First-principles data

When Ta3W3Al2 [R32] is calculated with GGA-PBEsol (remark: without LO-TO splitting), the maximum zone-center phonon frequency (no LO-TO splitting) is 323 cm⁻¹.
When NiAs-type PtSn [P63/mmc] is calculated with optB88-vdW, the softest optical mode frequency at q = 0 (negative if unstable) is 65.89 cm⁻¹.
When zinc-blende BP (-1% uniaxial strain along [110]) is calculated with PBEsol+D3(BJ), the strain energy is 1.477 meV/atom and the uniaxial stress (tension positive) is -4.041 GPa.
We ran GGA-PBEsol on wurtzite InN [P63mc] (-1% uniaxial strain along [0001]) and found that its θ_D from the mean sound velocity is 371.9 K. Experiment gives unstrained InN (wurtzite, P63mc) a Debye temperature of 660 K (calorimetric, calorimetry).
We ran r²SCAN on face-centered cubic Ag (at 4.5 GPa) (remark: doubtful) and found that its density of states N(E) averaged over approximately E_F ± 0.2 eV is 0.251 states/eV per atom.
We ran r²SCAN on niccolite (NiAs) (+1% biaxial strain in the (0001) plane) (remark: doubtful) and found that its Fermi velocity averaged over the Fermi surface is 5.691 10⁵ m/s.
When TiMoN₂ [P6̄m2] is calculated with r²SCAN (remark: doubtful), the free-carrier plasma energy in the c direction is 1.347 eV.
We ran HSE06@PBE on zinc-blende CdS (-2.25% biaxial strain in the (111) plane) and found that its calculated bandgap energy is 2.0 eV. In experiments on unstrained CdS (sphalerite, F-43m), the band gap is 2.42 eV (298 K).